DFT results

Crystal  Space group  System  Functional  Remark  Result
RuSi  Pm-3m  in shear on (001) along [100], other stresses relaxed  DFT (r2SCAN)  past the first instability in r2SCAN  true shear stress (at 14% shear strain) 14.3 GPa; true shear stress (at 17.5% shear strain) 18.0 GPa; true shear stress (at 21% shear strain) 21.0 GPa; true shear stress (at 24.5% shear strain) 23.2 GPa; true shear stress (at 28% shear strain) 24.7 GPa; true shear stress (at 31.5% shear strain) 25.0 GPa
MoS2  P63/mmc  2H polytype, in shear on (0001) along [1-100], other stresses relaxed  optB88-vdW  -  true shear stress (at 1.4% shear strain) 0.18 GPa; true shear stress (at 2.4% shear strain) 0.31 GPa; true shear stress (at 3% shear strain) 0.36 GPa; true shear stress (at 3.5% shear strain) 0.40 GPa; true shear stress (at 4.4% shear strain) 0.46 GPa; true shear stress (at 5.2% shear strain) 0.48 GPa
iridium monosilicide  Pnma, no. 62  MnP-type structure, axes b < a < c, in shear on (101) along [010], other stresses relaxed  DFT (r2SCAN)  -  true shear stress (at 1.4% shear strain) 1.60 GPa; true shear stress (at 3.5% shear strain) 3.93 GPa; true shear stress (at 7% shear strain) 7.38 GPa; true shear stress (at 10.5% shear strain) 9.71 GPa; true shear stress (at 14% shear strain) 10.8 GPa
cadmium telluride  F-43m, no. 216  in shear on (110) along [1-10], other stresses relaxed  RPBE  -  true shear stress (at 21% shear strain) 1.51 GPa; true shear stress (at 24.5% shear strain) 1.70 GPa; true shear stress (at 28% shear strain) 1.88 GPa; true shear stress (at 31.5% shear strain) 2.03 GPa; true shear stress (at 35% shear strain) 2.19 GPa; true shear stress (at 38.5% shear strain) 2.36 GPa
indium  I4/mmm, no. 139  body-centred tetragonal structure, in shear on (011) along [11-1], other stresses relaxed  DFT (r2SCAN)  in r2SCAN the structure is unstable, or nearly so, even before it's strained; so low a stress is rough, and there may be a later peak  true shear stress (at 1.4% shear strain) 0.06 GPa; true shear stress (at 2.4% shear strain) 0.10 GPa; true shear stress (at 3% shear strain) 0.11 GPa; true shear stress (at 3.5% shear strain) 0.12 GPa; true shear stress (at 3.9% shear strain) 0.12 GPa; true shear stress (at 4.4% shear strain) 0.13 GPa
trinickel silicide  Pm-3m, no. 221  L12 structure, in shear on (111) along [11-2], other stresses relaxed  DFT-PBEsol  past the first instability in r2SCAN  true shear stress (at 21% shear strain) 7.92 GPa
sodium chloride  Fm-3m, no. 225  in shear on (001) along [110], other stresses relaxed  DFT-PBEsol  -  true shear stress (at 21% shear strain) 2.07 GPa; true shear stress (at 24.5% shear strain) 2.23 GPa; true shear stress (at 28% shear strain) 2.32 GPa; true shear stress (at 31.5% shear strain) 2.32 GPa; true shear stress (at 35% shear strain) 2.25 GPa
barium fluoride  Fm-3m, no. 225  fluorite-type structure, in shear on (001) along [110], other stresses relaxed  DFT-PBEsol  past the first instability in r2SCAN  true shear stress (at 24.5% shear strain) 4.83 GPa; true shear stress (at 28% shear strain) 4.93 GPa; true shear stress (at 29.8% shear strain) 4.84 GPa; true shear stress (at 31.5% shear strain) 4.67 GPa
iron  Im-3m, no. 229  in shear on (123) along [11-1], other stresses relaxed  DFT (r2SCAN)  functionals differ widely for this metal  true shear stress (at 1.4% shear strain) 0.69 GPa; true shear stress (at 3.5% shear strain) 1.61 GPa; true shear stress (at 7% shear strain) 2.52 GPa; true shear stress (at 10.5% shear strain) 4.59 GPa; true shear stress (at 14% shear strain) 6.52 GPa; true shear stress (at 17.5% shear strain) 7.60 GPa
indium phosphide  F-43m, no. 216  ordered alloy formed by replacing 1 out of every 8 In atoms with Si, neutral In7SiP8 cell of symmetry F-43m, in shear on (111) along [11-2], other stresses relaxed  DFT-PBEsol  -  true shear stress (at 1.4% shear strain) 0.23 GPa; true shear stress (at 3.5% shear strain) 0.54 GPa; true shear stress (at 7% shear strain) 0.97 GPa; true shear stress (at 10.5% shear strain) 1.33 GPa; true shear stress (at 14% shear strain) 1.72 GPa; true shear stress (at 17.5% shear strain) 2.10 GPa